DFT results

NbIrGe (F-43m), on the lattice of NbIrSn by DFT (r2SCAN) -> ⟨dNN⟩ 2.687 Å, average distance from the Ge site to its 4 nearest neighbors 2.687 Å
AgAs2CdLa (P3m1, trigonal), on the lattice of LaAgCdP2 by hybrid DFT (HSE06) -> ⟨dNN⟩ 2.713 Å, average distance from the As site to its 7 nearest neighbors 2.812 Å
CoSc3 (P63/mmc, hexagonal), on the lattice of Sc3Sn by DFT (r2SCAN) -> ⟨dNN⟩ 3.079 Å, average distance from the Co site to its 12 nearest neighbors 3.160 Å
CdPb4STe4 (R3m, rhombohedral), +1.2% shear strain between [11-20] and [1-100] by hybrid DFT (HSE06) -> ⟨dNN⟩ 3.088 Å, minimum first-shell distance around Pb 2.977 Å, longest Pb–neighbour distance in the first coordination sphere 3.289 Å
PbGeTe4 (I422), +1% biaxial strain in the (001) plane, other dimensions held by DFT (r2SCAN) -> ⟨dNN⟩ 2.970 Å, minimum first-shell distance around Te 2.787 Å, longest Te–neighbour distance in the first coordination sphere 2.787 Å
AgH2Ti2 (I4/mmm, tetragonal), on the lattice of Ti2FeH2 by DFT (r2SCAN) -> ⟨dNN⟩ 1.980 Å, average distance from the Ag site to its 8 nearest neighbors 2.661 Å
I5InNa4 (Immm, orthorhombic), on the lattice of Na4AgI5 by hybrid DFT (HSE06) -> ⟨dNN⟩ 3.154 Å, average distance from the In site to its 6 nearest neighbors 3.322 Å
LaOPZn (R-3m, rhombohedral), on the lattice of YZnPO by DFT (r2SCAN) -> ⟨dNN⟩ 2.334 Å, average distance from the La site to its 4 nearest neighbors 2.343 Å
BaMgSe4Zr (P4/nbm, tetragonal), +2.4% biaxial strain in the (001) plane, other dimensions held by DFT (r2SCAN) -> ⟨dNN⟩ 2.694 Å, minimum first-shell distance around Mg 2.635 Å, longest Mg–neighbour distance in the first coordination sphere 2.635 Å
AgInSe4Zn2 (I-42m, tetragonal), -4.5% biaxial strain in the (001) plane, other dimensions held by hybrid DFT (HSE06) -> ⟨dNN⟩ 2.443 Å, minimum first-shell distance around Ag 2.551 Å, longest Ag–neighbour distance in the first coordination sphere 2.551 Å
MnCoNiSn (F-43m), on the lattice of MnCoNiAl by DFT (r2SCAN) -> ⟨dNN⟩ 2.482 Å, average distance from the Sn site to its 8 nearest neighbors 2.482 Å
B2NP (R3m, rhombohedral), +1.5% biaxial strain in the (0001) plane, other dimensions held by DFT (r2SCAN) -> ⟨dNN⟩ 1.698 Å, minimum first-shell distance around N 1.533 Å, longest N–neighbour distance in the first coordination sphere 1.784 Å
S2SnZn (R3m, rhombohedral), +1.5% biaxial strain in the (0001) plane, other dimensions held by r²SCAN+rVV10 -> ⟨dNN⟩ 2.437 Å, minimum first-shell distance around S 2.263 Å, longest S–neighbour distance in the first coordination sphere 2.611 Å
HfMo2N (Cmmm, orthorhombic), on the lattice of HfTi2N by DFT (r2SCAN) -> ⟨dNN⟩ 2.155 Å, average distance from the Mo site to its 2 nearest neighbors 2.107 Å
AgCuScY (P4mm, tetragonal), on the lattice of YScAuAg by DFT (r2SCAN) -> ⟨dNN⟩ 2.947 Å, average distance from the Cu site to its 13 nearest neighbors 3.146 Å
Sr2CuO3 (distrontium cuprate) (Immm, orthorhombic), +2% uniaxial strain along [001], other dimensions held by DFT (r2SCAN) -> ⟨dNN⟩ 2.167 Å, minimum first-shell distance around Cu 1.964 Å, longest Cu–neighbour distance in the first coordination sphere 1.965 Å